DFT results

pristine Ru(0001), HfI4 adsorbed on a full inhibitor layer of 3-hexyne (bound by hexyne → C6H9* + ½ H2; 3.2 per nm²), cell footprint 1.57 nm² by r²SCAN+rVV10 => shortest distance from the molecule's Hf to an inhibitor's H 3.06 Å, height of the precursor's Hf above the undisturbed layer's top heavy atom 3.0 Å, net Bader charge of the adsorbed molecule 0.02 e
calcium monosilicide (CaSi) in Cmcm, 0.2 at.% Ca-rich by PBEsol + transition-state theory with r²SCAN vibrations (remark: the same calculation in r2SCAN missed its lab check on diffusion in compounds; a lower path may exist) => Arrhenius activation energy at 300 °C of the net-transport (not tracer) diffusivity of whole formula units (along b) 3.74 eV, log10 of the net-transport (not tracer) diffusivity of whole formula units in cm²/s at 100 °C (along b) -50.4, log10 of the net-transport (not tracer) diffusivity of whole formula units in cm²/s at 300 °C (along b) -32.8, log10 of the net-transport (not tracer) diffusivity of whole formula units in cm²/s at 400 °C (along b) -27.9